Computed values

At the r2SCAN molecular dynamics level, a recoiling O atom in HfO2 (monoclinic baddeleyite structure, axes a < b < c, β = 99°, bonded to 3 Hf, 192-atom cell at 0 K, kicked about 3° off [001], 69° from pointing at a bonded neighbour, on a line that passes 1.0 Å from the O atom 2.6 Å ahead, one trajectory after a recoil of 24.8 eV) (remark: may be off, as a trajectory didn't conserve energy well) shows a time to peak potential energy of 51.3 fs, a distance of the primary knock-on atom (PKA) from its initial position when the potential energy is highest of 4.46 Å, a closest approach between any two hafnium atoms in the cell of 2.88 Å, a d_min(Hf–O) reached in the cell of 1.54 Å and a closest approach between any two oxygen atoms in the cell of 1.28 Å.
At the r2SCAN+rVV10 level, the etch step (*O)SiF3 + HCl(g) + NH3(g) → *OH + NH3(g) + SiClF3(g) (HCl breaking the last Si-O back bond, with NH3 as the proton's relay; once the site has reacted with 1 HF) on α-quartz SiO2(0001) with a geminal silanol density of 9.7 nm⁻² (1.44 nm² cell) (remark: not checked against measurements) shows a net energy change from isolated reactants to isolated products of 0.35 eV, an energy of the adsorbed products relative to the separated reactants of -0.34 eV and an energy required to desorb both gaseous products of 0.69 eV.